tetragonal LiLuCl4 (I41/a); GGA-PBEsol; calculated lowest direct band-gap energy E_dir 4.694 eV
orthorhombic Cu4InGaAl2S8 (Amm2), +1% strain applied along the [100] axis; HSE; calculated lowest direct band-gap energy E_dir 1.929 eV